ωB97M-V/SMD//B3LYP-D4 run on first intermediate in the aqueous cleavage of the In-O bond of In(OH)2(H2O)-OGa(OH)2(H2O) (a cluster model of an oxide of In, Ga, Zn or Sn, such as IGZO or ITO) by oxalic acid, 3 further explicit waters, etchant at 1 mol/L, a path on which the metal first binds the new group; at this point: with the bond whole and a new group other than water on the metal finished: Wiberg bond index (WBI) for the In-O bond to the departing group = 0.35
ωB97M-V/SMD//B3LYP-D4 run on third transition state in the aqueous cleavage of the In-O bond of In(OH)2(H2O)-OSi(OH)3 (a cluster model of a silicate of In) by HCl, 3 further explicit waters, etchant at 1 mol/L, its parts already together, a path on which the metal first binds the new group; at this point: In-O breaks finished: Wiberg bond index (WBI) for the In-O bond to the departing group = 0.09, intrinsic atomic orbital partial charge on the central indium atom = 1.46 e, intrinsic atomic orbital (IAO) charge of the departing oxygen = -0.90 e
ωB97M-V/SMD//B3LYP-D4 run on first transition state in the aqueous cleavage of the In-O bond of In(OH)2(H2O)-OSn(OH)3 (a cluster model of an oxide of In, Ga, Zn or Sn, such as IGZO or ITO) by H3PO4, 3 further explicit waters, etchant at 1 mol/L, a path on which the metal first binds the new group; at this point: In-O forms finished: Wiberg bond index (WBI) for the In-O bond to the departing group = 0.41, Wiberg bond index of the forming In–O bond = 0.10